Computed values

Crystal & System & Theory & Remark & Mixing energy relative to isostructural InAlSTe2 and ScAlSTe2 sheets [meV/atom] \\
\hline
Sc2InAl3S3Te6 & sheet & DFT (PBE) & doubtful: the cell and its end members may not have kept one structure & 1.680 \\